{"compound": "GaN (11-20) (P63mc) on Rb2Se (110) (Fm-3m)", "method": "r2SCAN+rVV10", "ideal work of separation [J/m^2]": 0.711, "shortest distance across the interface [Å]": 2.46, "dipole potential step across the interface [eV]": 1.60}
{"compound": "Al5TiO9", "space_group": "P-1, no. 2", "method": "r²SCAN", "E_form [eV per atom]": -3.26}